With r²SCAN, we obtain for InLaS<sub>2</sub> in R-3m, No. 166 a calculated minimum vertical band gap of 0.296 eV.
With GW (G₀W₀@r2SCAN), we obtain for Cs<sub>2</sub>SbOF<sub>5</sub> in I4mm, No. 107 (using the Cs<sub>2</sub>BiOF<sub>5</sub> cell parameters) a calculated minimum vertical band gap of 6.880 eV.
With MN12-SX, we obtain for AlB2N3 in P3m1 a calculated minimum vertical band gap of 5.933 eV.
With HSE06, we obtain for InSc<sub>2</sub>N<sub>3</sub> in P-3m1, No. 164 (+1% axial strain along [0001] at fixed cross-section) a calculated minimum vertical band gap of 3.278 eV.
Calculations on NaAuS in Cmcm with r2SCAN0 yield a calculated minimum vertical band gap of 4.244 eV.
Calculations on CdAlNO in Pmc21 (on the lattice of ZnAlNO) with r²SCAN yield a calculated minimum vertical band gap of 2.448 eV.
Calculations on BeCdSeTe in Pmm2 (+1.5% uniaxial strain along [001]) with PBEsol yield a calculated minimum vertical band gap of 0.895 eV.
Calculations on PdCaSb<sub>2</sub>O<sub>6</sub> in R3, No. 146 (using the CaPdBi<sub>2</sub>O<sub>6</sub> cell parameters) with HSE06 yield a calculated minimum vertical band gap of 2.062 eV.
With evGW0@r2SCAN, we obtain for HfSr<sub>2</sub>O<sub>4</sub> in Pbam, No. 55 a calculated minimum vertical band gap of 5.324 eV.
Calculations on Al<sub>4</sub>In<sub>3</sub>P<sub>7</sub> in R3m, No. 160 with HISS+SOC yield a calculated minimum vertical band gap of 3.074 eV and a reciprocal of the direction-averaged inverse hole effective mass of 0.345 m0.
Calculations on ScCuOS in R-3m with HSE06 yield a calculated minimum vertical band gap of 2.656 eV and a reciprocal of the direction-averaged inverse hole effective mass of 0.709 m0.
Calculations on Al<sub>3</sub>BN<sub>3</sub>P in P3m1, No. 156 with r2SCANh yield a calculated minimum vertical band gap of 2.477 eV.